DFT results

compound & space group & theory & total (electronic + ionic) dielectric constant & lab value \\
\hline
Zn5S4Se & Cm, monoclinic & GGA-PBEsol & 9.3 & - \\
CsRb3F4 & Pm-3m, cubic & GGA-PBEsol & 8.4 & - \\
tetragonal strontium zirconium trioxide & I4/mcm, tetragonal & GGA-PBEsol & 50.0 & SrZrO3 (Pnma): static permittivity 38 (ceramic, 293 K) \\
GaAlS3 & Cc, monoclinic & GGA-PBEsol & 9.9 & - \\
Mg2CdZnO4 & Pm, monoclinic & GGA-PBEsol & 7.9 & - \\
CeHf3O8 & Pm-3m, cubic & GGA-PBEsol & 37.4 & - \\
Ge2CO2 & I-4m2 & PBE+D3(BJ) & 9.1 & - \\
Sc2GeSiO7 & Cm & GGA-PBEsol & 11.7 & - \\